Simulation summary

At the r2SCAN meta-GGA level, a V_N in a stack of (010) m-HfO2 between (001) TiN electrodes (electrode site coordinated to 6 Ti, 4.2 Å in from interface 1, density per area 9.4×10¹³ cm⁻²) (remark: one site in one model; not checked against measurements) shows a formation energy at the Fermi energy of the electrode, using the N2 molecule as the chemical potential reference of 2.82 eV.

At the HSE06 hybrid DFT level, substitutional Al on the Zr site in the TiN(111)/orthorhombic Hf0.5Zr0.5O2/TiN(111) stack with 5.6 extra O atoms per nm² (7-fold O-coordinated site in o-Hf0.5Zr0.5O2, 5.4 Å from the outer electrode plane at interface 1, 6.3×10¹³ cm⁻²) (remark: one site in one model; run without spin; a hybrid's energy for a metal is a doubtful reference; not checked against measurements) shows an E_form at the electrode's E_F, chemical potentials from fcc Al and hcp Zr of 1.27 eV.

According to DFT (PBEsol), hydrogen interstitial in an tungsten(110)/amorphous HfO2/tungsten(110) stack (at interface 1, 1.6 Å away from the last atomic plane of the electrode, 8.8×10¹³ cm⁻²) (remark: one site in one model; not checked against measurements) has a formation energy at the Fermi energy of the electrode, using the H2 molecule as the chemical potential reference of -0.81 eV.

At the r2SCAN meta-GGA level, O vacancy in monoclinic ZrO2(010) stack with TiN(001) electrodes and 5.5 extra O per nm² (in the m-ZrO2 dielectric, 4.6 Å from the terminating plane of the electrode at interface 2, first shell of 4 Zr, density per area 9.2×10¹³ cm⁻²) (remark: one site in one model; only metastable here; not checked against measurements) shows a formation energy at the Fermi energy of the electrode, using the O2 molecule as the chemical potential reference of 5.92 eV, a scavenging reaction energy, this site's O to an inner N site of the electrode with the N pushed interface-ward or into the interface, negative if favorable of 5.05 eV, an oxygen scavenging energy of this site, with the O filling an existing N vacancy of the electrode (negative = favorable) of 1.06 eV and a relocation energy of oxygen from this site to the nearest interface (negative if favorable) of 4.05 eV.

According to LAK, H-substituted O site in an a-Al2O3 stack with Mo(110) electrodes on both sides and 6.2 more O per square nanometre (interface #1, 1.0 Å from the electrode's outermost atomic layer, first shell of 1 Al and 3 Mo, 8.9×10¹³/cm²) (remark: one site in one model; not checked against measurements) has a defect formation energy, E_F set by the metal electrode, μ from the total energies of the H2 and O2 molecules of 3.34 eV.

According to LAK, an O vacancy in an O-enriched stack of monoclinic HfO2(010) between Mo(110) electrodes, 5.6 extra O per nm² (in the m-HfO2 dielectric, 4.3 Å from the terminating plane of the electrode at interface 2, first shell of 4 Hf, density per area 9.4×10¹³ cm⁻²) (remark: one site in one model; only metastable here; not checked against measurements) has a formation energy at the Fermi energy of the electrode, using the O2 molecule as the chemical potential reference of 6.47 eV, a ΔE(O at this site → O interstitial inside the metal electrode), negative if downhill of 5.80 eV and a relocation energy of oxygen from this site to the nearest interface (negative if favorable) of 2.67 eV.

According to r2SCAN meta-GGA, V_O defect in a stack of a-HfO2 sandwiched between Pt(111) electrodes (amorphous HfO2 region, 3.7 Å away from the last atomic plane of the electrode at interface 2, bonded to 4×Hf, 9.9×10¹³ cm⁻²) (remark: one site in one model; includes another atom's leaving its site; includes a wider rearrangement of the stack; not checked against measurements) has a formation energy at the Fermi energy of the electrode, using the O2 molecule as the chemical potential reference of 2.43 eV, a ΔE(O at this site → O interstitial inside the metal electrode), negative if downhill of 3.44 eV and a relocation energy of oxygen from this site to the nearest interface (negative if favorable) of 0.88 eV.

At the LAK level, O_C in a stack of (001)-oriented m-HfO2 between (001)-oriented Ti3AlC electrodes (electrode site coordinated to 6 Ti, 2.1 Å in from interface 1, density per area 7.5×10¹³ cm⁻²) (remark: one site in one model; not checked against measurements) shows a formation energy at the electrode's Fermi level (against O2 molecules and graphite) of -3.46 eV.

At the LAK level, interstitial N in a stack of monoclinic HfO2(001) between TaN(001) electrodes (2.2 Å from the electrode's outer plane at interface 1, 7.5×10¹³ per cm²) (remark: one site in one model; includes another atom's leaving its site; includes a wider rearrangement of the stack; not checked against measurements) shows a formation energy at the Fermi energy of the electrode, using the N2 molecule as the chemical potential reference of -3.29 eV.

At the DFT (PBEsol) level, Nb on Si's site in a stack of amorphous SiO2 between Ru(0001) electrodes with 1.1 more O per nm² (2.5 Å from the electrode's outer plane at interface 1, at a site bonded to 4 O, 10.5×10¹³ per cm²) (remark: one site in one model; not checked against measurements) shows a formation energy at the electrode's Fermi level (against bcc Nb and Si) of 0.04 eV.